{"formula": "amorphous ternary oxide containing indium and zinc in a mole ratio of 1 to 2", "case": "O atom (bonded to 2 In and 2 Zn; 3.06 Å from the defect) at an O vacancy (charge 0; the missing O was bonded to 2 In and 2 Zn; nearest metals Zn at 2.1 Å, Zn at 2.2 Å, In at 2.3 Å, In at 2.6 Å and Zn at 3.3 Å)", "xc": "r2SCAN meta-GGA", "remark": "not checked against measurements; a learned potential made the glass; with the core hole its sign may differ", "initial-state O 1s binding-energy shift (relative to its element's mean in the defect-free film) [eV]": 0.33, "initial-state O 1s binding-energy shift (relative to the same atom without the defect) [eV]": -0.02}
{"formula": "amorphous InGaZnO₄ quenched at 270 K/ps", "case": "O atom (bonded to 2 In, 1 Ga and 1 Zn; to 1 In and 3 Zn without the defect; 2.76 Å from the defect) at an O vacancy with one H 3.5 Å away (charge -1; as H on metal; the missing O was bonded to 1 In and 3 Zn; the metals nearest to the vacant site are In at 1.6 Å, In at 1.8 Å, Zn at 2.0 Å, Zn at 3.6 Å and In at 3.9 Å)", "xc": "r2SCAN meta-GGA", "remark": "not checked against measurements; a learned potential made the glass; metals trap two of the electrons, and in HSE06 such forms are almost never as stable as charge +1; includes a lasting rearrangement of the glass; without the cell's charged background, about 0.2 eV higher per unit of positive charge; with the core hole its sign may differ", "initial-state O 1s binding-energy shift (relative to its element's mean in the defect-free film) [eV]": 0.25, "initial-state O 1s binding-energy shift (relative to the same atom without the defect) [eV]": 0.09}
{"formula": "amorphous In-Ga-Zn oxide (In:Ga:Zn = 1:4:1)", "case": "O atom (bonded to 2 In, 1 Ga and 1 Zn; 3.29 Å from the defect) at interstitial H (charge -1; as a hydroxyl; nearest metals Ga at 2.4 Å, Ga at 2.5 Å, Ga at 2.6 Å, Ga at 3.0 Å and In at 3.1 Å)", "xc": "r2SCAN meta-GGA", "remark": "not checked against measurements; a learned potential made the glass; metals trap two of the electrons, and in HSE06 such forms are almost never as stable as charge +1; without the cell's charged background, about 0.2 eV higher per unit of positive charge; with the core hole its sign may differ", "initial-state O 1s binding-energy shift (relative to its element's mean in the defect-free film) [eV]": 0.49, "initial-state O 1s binding-energy shift (relative to the same atom without the defect) [eV]": 0.19}